Calculated properties

| crystal | space group | functional | result |
|---|---|---|---|
| NaSbF6 | P312 | DFT-r2SCAN | largest squared coupling factor of the longitudinal thickness mode 0.1 %; d_33,max 6.7 pC/N; maximum longitudinal piezoelectric stress coefficient 0.03 C/m²; maximum effective transverse piezoelectric coefficient e31,f 0.20 C/m²; highest longitudinal piezoelectric g constant 190.0 mV m/N; (e31,f²/ε)_max 1.2 GPa |
| CaTiO3 | R3c | DFT-r2SCAN | largest squared coupling factor of the longitudinal thickness mode 31.1 %; d_33,max 40.5 pC/N; maximum longitudinal piezoelectric stress coefficient 6.01 C/m²; maximum effective transverse piezoelectric coefficient e31,f 4.26 C/m²; highest longitudinal piezoelectric g constant 58.4 mV m/N; (e31,f²/ε)_max 24.3 GPa |
| MgAlSiN3 | Cc | DFT-r2SCAN | largest squared coupling factor of the longitudinal thickness mode 9.9 %; d_33,max 7.4 pC/N; maximum longitudinal piezoelectric stress coefficient 1.80 C/m²; maximum effective transverse piezoelectric coefficient e31,f 1.35 C/m²; highest longitudinal piezoelectric g constant 69.4 mV m/N; (e31,f²/ε)_max 18.4 GPa |
| VO2F | Cc | DFT-r2SCAN | largest squared coupling factor of the longitudinal thickness mode 53.0 %; d_33,max 53.3 pC/N; maximum longitudinal piezoelectric stress coefficient 2.16 C/m²; highest longitudinal piezoelectric g constant 305.4 mV m/N; hydrostatic piezoelectric coefficient d_h 41.8 pC/N; largest shear piezoelectric strain constant 77.9 pC/N |
| NaPO3NH3 | P6_3 | DFT-r2SCAN | largest squared coupling factor of the longitudinal thickness mode 9.2 %; d_33,max 8.8 pC/N; maximum longitudinal piezoelectric stress coefficient 0.49 C/m²; maximum effective transverse piezoelectric coefficient e31,f 0.04 C/m²; highest longitudinal piezoelectric g constant 204.3 mV m/N; (e31,f²/ε)_max 0.0 GPa |
| tetragonal PbTiO3 | P4mm | DFT-r2SCAN | largest squared coupling factor of the longitudinal thickness mode 50.2 %; d_33,max 105.5 pC/N; maximum longitudinal piezoelectric stress coefficient 3.67 C/m²; maximum effective transverse piezoelectric coefficient e31,f 2.62 C/m²; highest longitudinal piezoelectric g constant 282.7 mV m/N; (e31,f²/ε)_max 18.7 GPa |
| DyBO3 | P2_12_12_1 | DFT-r2SCAN | largest squared coupling factor of the longitudinal thickness mode 0.4 %; d_33,max 1.7 pC/N; maximum longitudinal piezoelectric stress coefficient 0.26 C/m²; maximum effective transverse piezoelectric coefficient e31,f 0.39 C/m²; highest longitudinal piezoelectric g constant 19.0 mV m/N; (e31,f²/ε)_max 1.7 GPa |
| NaLi2Cl3 | Cmc2_1 | DFT-r2SCAN | largest squared coupling factor of the longitudinal thickness mode 32.6 %; maximum longitudinal piezoelectric stress coefficient 0.68 C/m²; maximum effective transverse piezoelectric coefficient e31,f 0.93 C/m²; (e31,f²/ε)_max 12.5 GPa; max. thickness-shear k² 56.2 % |
| CsNbWO6 | Ima2 | DFT-r2SCAN | largest squared coupling factor of the longitudinal thickness mode 17.4 %; d_33,max 37.1 pC/N; maximum longitudinal piezoelectric stress coefficient 3.84 C/m²; maximum effective transverse piezoelectric coefficient e31,f 5.41 C/m²; highest longitudinal piezoelectric g constant 56.9 mV m/N; (e31,f²/ε)_max 58.2 GPa |
| CaMgOsH6 | F-43m | DFT-r2SCAN | largest squared coupling factor of the longitudinal thickness mode 8.4 %; d_33,max 16.2 pC/N; maximum longitudinal piezoelectric stress coefficient 1.26 C/m²; maximum effective transverse piezoelectric coefficient e31,f 1.31 C/m²; highest longitudinal piezoelectric g constant 95.5 mV m/N; (e31,f²/ε)_max 11.1 GPa |
| Na3Sm2(BO3)3 | Ima2 | DFT-r2SCAN | largest squared coupling factor of the longitudinal thickness mode 5.2 %; d_33,max 14.7 pC/N; maximum longitudinal piezoelectric stress coefficient 1.14 C/m²; maximum effective transverse piezoelectric coefficient e31,f 1.29 C/m²; highest longitudinal piezoelectric g constant 84.6 mV m/N; (e31,f²/ε)_max 9.9 GPa |
| NaLiBr2 | Pmn2_1 | DFT-r2SCAN | largest squared coupling factor of the longitudinal thickness mode 18.6 %; d_33,max 40.1 pC/N; maximum longitudinal piezoelectric stress coefficient 0.56 C/m²; highest longitudinal piezoelectric g constant 456.2 mV m/N; hydrostatic piezoelectric coefficient d_h 13.7 pC/N; largest shear piezoelectric strain constant 41.7 pC/N |
| RbNa2Nb3O9 | Pmc21 | r²SCAN+rVV10 | largest squared coupling factor of the longitudinal thickness mode 48.5 %; d_33,max 138.3 pC/N; maximum longitudinal piezoelectric stress coefficient 6.17 C/m²; maximum effective transverse piezoelectric coefficient e31,f 9.65 C/m²; highest longitudinal piezoelectric g constant 112.3 mV m/N; (e31,f²/ε)_max 101.5 GPa |
| BaZn2Cl6 | P2 | r²SCAN+rVV10 | largest squared coupling factor of the longitudinal thickness mode 0.7 %; d_33,max 4.7 pC/N; maximum longitudinal piezoelectric stress coefficient 0.12 C/m²; highest longitudinal piezoelectric g constant 89.6 mV m/N; hydrostatic piezoelectric coefficient d_h 0.5 pC/N; largest shear piezoelectric strain constant 9.5 pC/N |
| PbB2O3F2 | P31m | DFT-r2SCAN | largest squared coupling factor of the longitudinal thickness mode 21.2 %; d_33,max 15.5 pC/N; maximum longitudinal piezoelectric stress coefficient 1.63 C/m²; maximum effective transverse piezoelectric coefficient e31,f 1.08 C/m²; highest longitudinal piezoelectric g constant 117.8 mV m/N; (e31,f²/ε)_max 9.4 GPa |
| alpha-quartz GeO2 | P3_121 | DFT-r2SCAN | largest squared coupling factor of the longitudinal thickness mode 1.9 %; d_33,max 6.5 pC/N; maximum longitudinal piezoelectric stress coefficient 0.25 C/m²; maximum effective transverse piezoelectric coefficient e31,f 0.44 C/m²; highest longitudinal piezoelectric g constant 116.2 mV m/N; (e31,f²/ε)_max 3.6 GPa |
| Li3VS4 | I-42m | DFT-r2SCAN | largest squared coupling factor of the longitudinal thickness mode 1.8 %; d_33,max 10.3 pC/N; maximum longitudinal piezoelectric stress coefficient 0.26 C/m²; maximum effective transverse piezoelectric coefficient e31,f 0.33 C/m²; highest longitudinal piezoelectric g constant 126.4 mV m/N; (e31,f²/ε)_max 1.4 GPa |
| Na2BaOsH6 | F-43m | DFT-r2SCAN | largest squared coupling factor of the longitudinal thickness mode 3.5 %; d_33,max 12.1 pC/N; maximum longitudinal piezoelectric stress coefficient 0.54 C/m²; maximum effective transverse piezoelectric coefficient e31,f 0.59 C/m²; highest longitudinal piezoelectric g constant 108.2 mV m/N; (e31,f²/ε)_max 3.2 GPa |
| RbOH | Cmc2_1 | DFT-r2SCAN | largest squared coupling factor of the longitudinal thickness mode 0.4 %; d_33,max 7.5 pC/N; maximum longitudinal piezoelectric stress coefficient 0.11 C/m²; highest longitudinal piezoelectric g constant 93.0 mV m/N; hydrostatic piezoelectric coefficient d_h 2.9 pC/N; largest shear piezoelectric strain constant 11.5 pC/N |
| Li3NbO4 | Pmn2_1 | DFT-r2SCAN | largest squared coupling factor of the longitudinal thickness mode 28.6 %; d_33,max 43.6 pC/N; maximum longitudinal piezoelectric stress coefficient 1.30 C/m²; maximum effective transverse piezoelectric coefficient e31,f 1.33 C/m²; highest longitudinal piezoelectric g constant 332.7 mV m/N; (e31,f²/ε)_max 19.2 GPa |
| CsKTeS2 | Cmc2_1 | r²SCAN+rVV10 | largest squared coupling factor of the longitudinal thickness mode 6.8 %; d_33,max 13.9 pC/N; maximum longitudinal piezoelectric stress coefficient 0.42 C/m²; maximum effective transverse piezoelectric coefficient e31,f 0.26 C/m²; highest longitudinal piezoelectric g constant 164.6 mV m/N; (e31,f²/ε)_max 1.1 GPa |
| Sr3Ga2Ge4O14 | P321 | DFT-r2SCAN | largest squared coupling factor of the longitudinal thickness mode 0.9 %; d_33,max 4.3 pC/N; maximum longitudinal piezoelectric stress coefficient 0.40 C/m²; maximum effective transverse piezoelectric coefficient e31,f 0.59 C/m²; highest longitudinal piezoelectric g constant 43.6 mV m/N; (e31,f²/ε)_max 3.6 GPa |
| Sr3CaSi2S8 | P1 | DFT-r2SCAN | largest squared coupling factor of the longitudinal thickness mode 13.8 %; d_33,max 25.2 pC/N; maximum longitudinal piezoelectric stress coefficient 1.17 C/m²; maximum effective transverse piezoelectric coefficient e31,f 0.53 C/m²; highest longitudinal piezoelectric g constant 140.0 mV m/N; (e31,f²/ε)_max 1.7 GPa |
| H2O | I4_1md | DFT-r2SCAN | largest squared coupling factor of the longitudinal thickness mode 41.1 %; d_33,max 24.6 pC/N; maximum longitudinal piezoelectric stress coefficient 0.48 C/m²; highest longitudinal piezoelectric g constant 821.0 mV m/N; hydrostatic piezoelectric coefficient d_h 26.4 pC/N; largest shear piezoelectric strain constant 17.4 pC/N |